Simulation summary

Crystal & Space group & System & lab value & Method & Remark & Result \\
\hline
wurtzite CuCl & P63mc & - & a = 3.91, c = 6.42 Å (wurtzite, high-temperature phase); CuCl (nantokite, F-43m): density = 4.14 g/cm³ (measured specific gravity) & GGA-PBEsol & - & D_calc 4.426 g/cm3; average nearest-neighbor distance 2.275 Å; unit-cell edge length a 3.721 Å; unit cell dimension c 6.196 Å; mean Cl-site bond distance (CN = 4) 2.294 Å \\
Zn5Pb & R32 & - & - & PET-OMAD-S (machine-learned potential) & without LO-TO splitting & highest Γ-point phonon frequency 186 cm⁻¹ \\
Ge2C3 & R3m & at 4 GPa & - & rVV10 & - & volumetric change -4.232 % \\
Sn2STe & Pm & - & - & GGA-PBE & - & mean first-shell distance at the Sn site 2.715 Å \\
ScZnAlO4 & R3m & +1% biaxial strain in the (0001) plane & - & GGA-PBEsol & - & strain energy Es 1.859 meV/atom; average in-plane stress (σxx + σyy)/2 (tensile > 0) 2.951 GPa \\
Ga2In3AlN6 & Amm2 & - & - & PET-OMAD-S (machine-learned potential) & - & E_form -0.09 eV atom⁻¹ \\
wurtzite-derived ZnSiN2 & - & -0.5% biaxial strain in the (001) plane & - & PBEsol+D3 & - & strain energy Es 0.773 meV/atom; average in-plane stress (σxx + σyy)/2 (tensile > 0) -2.454 GPa \\
CSi3 & P3m1 & - & - & PET-OMAD-S (machine-learned potential) & without LO-TO splitting & highest Γ-point phonon frequency 701 cm⁻¹ \\
CdHgZn6S8 & P3m1 & - & - & GLLB-SC & - & direction-averaged hole mass mh (harmonic mean) 0.601 m_0 \\
monoclinic HfO2 & P2_1/c & +3.6% shear strain between [001] and [010] & - & GGA-PBE & - & CBM effective mass 1.47 m_0 \\
PbTi2SnO6 & P4mm & -1.5% biaxial strain in the (110) plane & - & r²SCAN & - & εzz (z normal to the (110) plane) 1.169 % \\
LiFe2Tl & P6_3/mmc & - & - & SevenNet-l3i5 (machine-learned potential) & - & C11 -128.5 GPa; C12 294.7 GPa; C13 69.01 GPa; C33 226.1 GPa; C44 14.32 GPa \\
Ti2N2S & Cmc2_1 & - & - & GGA-PBE & - & CBM effective mass 0.97 m_0 \\
InS & - & sheet & - & HSE06@PBE & - & electron affinity χ 4.15 eV \\
CdI2 & - & 2D form, +0.8% biaxial strain in its plane & - & DFT-LDA & - & electron affinity χ 4.09 eV \\
TaSiC2 & P63mc & - & - & PET-MAD-S 1.6 (machine-learned potential) & - & average volume per atom 12.2 Å^3/atom \\